According to rev-vdW-DF2, Ti(N(CH3)2)3Cp adsorbed on Si-terminated C54-TiSi2(111) precovered with 7.7 CH3 per nm² (A = 1.82 nm²) (remark: this method missed its lab check on clean surfaces) has a formation energy E_f with respect to Ti(N(CH3)2)3Cp(g) of -0.64 eV.
At the HISS level, interstitial O near the interfaces of the Si(001)/SiO2/ZrO2 stack (2.4 Å into the amorphous SiO2 from interface 3, the second interface of SiO2 with ZrO2, bonded to 2 Si at charge 0, bonded to 2 Si at charge -2) (remark: one site in one model; the defect moves or rebonds away from this site; not converged with the cell's size; the same calculation in HSE06 missed its lab check) shows an effective electron correlation energy, U_eff, of the defect in charge state -1 of -1.29 eV.
According to DFT-HSE06, V_O in a-In-Ga-Mg-O (In:Ga:Mg = 1:1:1) (averaged over 5 O sites, each coordinated by 1 In, 1 Ga and 1 Mg) (remark: a learned potential made the glass; not checked against measurements) has a lowest one-hop vacancy diffusion barrier, q = +2 of 0.56 eV.
At the r2SCAN+rVV10 level, the removal of one surface atom as SiF3(g) on Si(111) terminated with 1 ML F (one per top Si atom) and carrying an extra 5.2 F/nm² (cell area 1.15 nm²) (remark: not checked against measurements; a rebuilt layer, which a real surface needn't reach; an upper bound) shows an E_removal (easiest site found, any ligands from the surface) of 3.18 eV.
According to PBEsol on rescaled r2SCAN geometries, a freestanding NW (wire axis ∥ [10-10], D = 0.77 nm) of hexagonal Re (#194) (15-atom repeat unit, axial transport at 300 K) (remark: not checked against measurements) has a ballistic conductance of 3.60 G₀, a Sharvin conductance per unit area of 0.609 ×10¹⁵ S/m², a ballistic conductance per unit area normalised by its bulk value of 0.527 and a CRTA conductivity divided by the bulk value at identical τ of 0.247.
According to DFT-r2SCAN, a Zn atom (bonded to 4 O; 3.81 Å from the defect) at an O vacancy holding two H (charge +2; as one H on metal and a hydroxyl; the missing O was bonded to 1 In, 1 Ga and 2 Zn; nearest metals Ga at 1.9 Å, Zn at 2.0 Å, In at 2.6 Å, Ga at 3.3 Å and Zn at 3.5 Å) in amorphous oxide with a metal composition of In:Ga:Zn = 1:1:4 (remark: not checked against measurements; a learned potential made the glass; the structure isn't a minimum in HSE06; without the cell's charged background, about 0.2 eV higher per unit of positive charge; with the core hole its sign may differ) has a ΔEB(Zn 1s, initial state) with respect to the pristine-film Zn average of -0.01 eV and a Zn 1s binding energy shift in the initial-state approximation, relative to the same atom without the defect of -0.04 eV.
At the DD-PBE0 on HSE06 geometries level, the aluminum-nitrogen pair (Al_Ge–N_O) in rutile GeO2 (#136) (charge +1, spin 1/2, about C1 symmetry, nucleus: O with 3 Ge at 1.85 to 1.92 Å, 2.5 Å from the atom with the most spin) (remark: this charge is never the stable one) shows a ¹⁷O A_iso of -5.02 MHz, an A_dip(¹⁷O) (A∥ = A_iso + 2A_dip) of -3.21 MHz, a ¹⁷O CQ of 7.78 MHz and an integrated spin magnetization in the atom's Voronoi volume of 0.015 electrons.
At the transition-state theory on r2SCAN+rVV10 level, the reaction PHC(CH3)3* → PC(CH3)3* + H* (decomposition of an adsorbed fragment; the group's H moves to a surface Ge atom that is bonded to its site, and its P atom bonds to a surface Ge atom that is bonded to its site) at neighbouring atoms of two dimers in one row (Ge-PHC(CH3)3 and Ge-H) on otherwise unpassivated Ge(001)-(2×1) (surface supercell of 2.56 nm²) (remark: this method missed its lab check on barriers) shows a log₁₀ of the first-order rate constant for barrier crossing at 300 °C, in s⁻¹ of 6.2, a log₁₀ of the first-order rate constant for barrier crossing at 400 °C, in s⁻¹ of 7.2 and a log₁₀ of the first-order rate constant for barrier crossing at 500 °C, in s⁻¹ of 8.0.
According to DFT-HSE06, a near-interface arsenic vacancy in the Al2O3/Ga-terminated GaAs(001) stack (at 4.7 Å into GaAs off interface 1, the cation-terminated GaAs (001) upper face bordering Al2O3, with bonds to 4 Ga) (remark: one site in one model; this method missed its lab check) has a (+1/-1) charge transition level above the VBM of GaAs of 0.69 eV, a trap level (+1/-1) below EC of GaAs of 0.56 eV, a Fermi level above the amorphous Al2O3 VBM at which charge states +1 and -1 have equal formation energy of 3.43 eV and a thermodynamic transition level (+1/-1), energy below the conduction band minimum of amorphous Al2O3 of 2.01 eV.
At the DFT-r2SCAN level, the germanium-hafnium pair (Ge_Al–Hf_Al) in AlN (charge -2, atom: Hf with 4 N at 2.01 to 2.29 Å and 1 Ge at 2.47 Å, part of the defect) shows a QTAIM atomic charge of Hf in the ground state of 1.87 e.
According to r2SCAN+rVV10//rev-vdW-DF2, the reaction Ru(CH2CHCHCH2)(PhEt)* → Ru(CH2CHCHCH)(PhEt)* + H* on Ru(10-15) precovered with 5.9 O per nm² (1.69 nm² cell, PhEt: ethylbenzene) (remark: the same calculation in rev-vdW-DF2 missed its lab check on clean surfaces' barriers; the layer rearranges into a higher form than its reference, and a lower one may exist; the search may have missed a lower arrangement of the layer) has an Ea from the adsorbed reactant of 0.43 eV and an energy of the activated complex relative to the reactant in the gas phase of -2.88 eV.
At the DFT-PBEsol level, the band of the N-H stretch of hydrogen-bonded NH2 bonded to Si (the lower in wavenumber of 2 such; one mode per cell) at the reacting site before the step N-Hf(NH2)(NMe2)2* + NH3 → N-Hf(NH2)2(NMe2)* + HNMe2 (earlier: Hf(NMe2)4 binds at N-H and loses NMe2 as HNMe2, then NH3 replaces the grafted group's NMe2 with NH2, releasing HNMe2) on (0001) surface of β-Si3N4 bearing 6.0 NH2 and 6.0 NH per square nanometer (simulation cell of 1.5 nm²) (remark: not checked against measurements; rough, from few k-points) shows an integrated IR absorption intensity per cell, summed over both in-plane polarisations of 320 km/mol.